First-principles data

At the PET-MAD-S 1.6 (machine-learned potential) level, neutral Cu on the La site in Cu2GeLaSi (space group #107) (25-atom supercell, elemental reference states) shows a formation energy of 4.62 eV.

At the r²SCAN level, neutral Cu on the Au site (10-fold site) in Au10CaCu2 (space group #2) (26-atom supercell, elemental reference states) shows a formation energy of -0.16 eV.

According to LDA, a (110)-oriented surface of Ge2Ru3Ta (space group #123) (thickness t = 8.5 Å) (remark: doubtful: it includes the strain energy of another functional's geometry) has a surface energy of 1.92 J/m2.

According to PBEsol, SrSnZnSb2 (space group Cmc21) has a formation energy of -0.41 eV/atom.

According to r2SCAN+rVV10, Fe6Ga6Mn (space group #71) has a density of states within about 0.4 eV of the Fermi level of 0.409 states/eV per atom, a spin polarisation near the Fermi level of -14.38 % and a largest spin moment on one atom of 3.944 μB.

At the optB88-vdW level, TaNbC2 (space group R-3m) shows a density of states within about 0.4 eV of the Fermi level of 0.347 states/eV per atom.

At the PET-OMat-S (machine-learned potential) level, a neutral C vacancy defect in ordered Ta1.5Nb0.5CN (space group #187) (32-atom supercell, elemental reference states) shows a formation energy of 1.76 eV.

According to PET-OMAD-S (machine-learned potential), Zn2GeTe4 (space group I-42m) has a lowest optical phonon at the zone centre (negative if imaginary) of 53.62 cm⁻¹.

According to optB88-vdW, a vanadium atom occupying a Sn lattice site in NbS2Se2Sn (space group #164) (1 in every 4 substituted) (remark: doubtful) has a spin polarisation near the Fermi level of 27.88 % and a net spin moment of the cell of 1.627 μB.

At the rSCAN level, ordered CuSe0.5Te0.5 (space group #122) shows a density of states within about 0.4 eV of the Fermi level of 0.703 states/eV per atom.

According to HISS, a (010)-oriented surface of HgI2Pb2S2 (space group #12) (thickness t = 6.6 Å) has an electron affinity of 3.52 eV.

At the HSE06 level, neutral In on the Ga site in F6GaIn2Na (space group #225) (40 atoms per supercell) shows a theoretical widest gap near the Fermi level of 3.841 eV and a theoretical gap between filled and empty levels of 3.841 eV.

According to r²SCAN, a (010)-oriented surface of C3Si2W (space group #44) (thickness t = 14.3 Å) has a work function of 5.32 eV.

According to r²SCAN, a Zn atom occupying a Ga lattice site (site 2 of 2) in AgGa2Se4 (space group #82) (1 in every 10 substituted) (remark: doubtful: it includes the strain energy of another functional's geometry) has a substitution energy of 0.98 eV.

According to PBEsol, the (010) surface of BaAgBiTe3 (space group P21/m) (4.5 Å film) has an electron affinity of 3.55 eV.

At the r²SCAN level, a neutral Cs interstitial in CsRbHCl (space group R3m) (28-atom cell) shows a net spin moment of the cell of 1 μB and a largest spin moment on one atom of 0.035 μB.

At the MACE-MPA-0 (machine-learned potential) level, Co3MoSi5 (space group #156) shows a formation energy of -0.36 eV/atom.

According to EV93, a (100)-oriented surface of Mg3SSe2 (space group #71) (thickness t = 5.7 Å) has a theoretical smallest direct gap of 0.687 eV.

According to MS-PBEl, a (101)-oriented surface of Au2CaSr2 (space group #127) (thickness t = 11.8 Å) has a work function of 2.62 eV.

At the HSEsol level, a (010)-oriented surface of AlBInP3 (space group #44) (thickness t = 5.5 Å) shows a theoretical band gap of 0.00 eV.

At the r2SCAN+rVV10 level, a sheet of In8Te2Se3S3 shows a theoretical widest gap near the Fermi level of 1.606 eV and a theoretical gap between filled and empty levels of 1.606 eV.

At the PBEsol level, Au3InPd3Sb (space group #6) shows a formation energy of -0.26 eV/atom.

At the HSE06 level, the (100) surface of Ti6Ni2N (space group C2/m) (5.0 Å film) shows a work function of 4.66 eV.

According to SevenNet-0 (machine-learned potential), VCr3Rh20 (space group Fmm2) has a shear modulus (Hill average) of 51.29 GPa, a Young's modulus (Hill average) of 143.7 GPa, a highest zone-centre vibration of the computed cell of 224.6 cm⁻¹, an energy of mixing from CrRh5 and VRh5 in the P-62m structure of 3.286 meV/atom, a Poisson's ratio (Hill average) of 0.401 and a longitudinal speed of sound in a polycrystal of 5.259 km/s.

At the PBEsol level, GaO3Sc (space group #161) shows a bulk modulus of 187 GPa.

In the lab, undoped IKO3 (P1) shows an optical gap of 4.02 eV (single crystal, 298 K, optical absorption edge). At the r²SCAN level, a Rb atom occupying a K lattice site in IKO3 (space group #161) (1 in every 6 substituted) shows a theoretical widest gap near the Fermi level of 3.314 eV and a theoretical gap between filled and empty levels of 3.314 eV.

According to HSE06, Ge2Nb3 (space group #127) has a density of states within about 0.2 eV of the Fermi level of 0.456 states/eV per atom.

According to HSE06, a (100)-oriented surface of Au2Cu2Sn (space group #127) (thickness t = 3.5 Å) (remark: doubtful) has a work function of 4.35 eV.

According to r2SCAN+D3(BJ), a Te atom occupying an As lattice site in AsSb3Se6 (space group #11) (1 in every 4 substituted) has a theoretical gap between filled and empty levels of 0.000 eV.

At the PBEsol level, a neutral Sn interstitial in Sn3Ge4 (space group P-1) (28-atom cell) shows a density of states within about 0.4 eV of the Fermi level of 0.159 states/eV per atom.

According to r²SCAN, a Hg atom occupying a Sb lattice site (3-fold site) in stibnite (S3Sb2) (1 in every 16 substituted) (remark: doubtful: the moment doesn't fit the electron count, so bands are partly filled on this k-mesh) has a net spin moment of the cell of 0.805 μB and a largest spin moment on one atom of 0.104 μB.

At the SCAN+rVV10 level, Ga6Sn (space group #125) (remark: doubtful: it includes the strain energy of another functional's geometry) shows a formation energy of 0.09 eV/atom.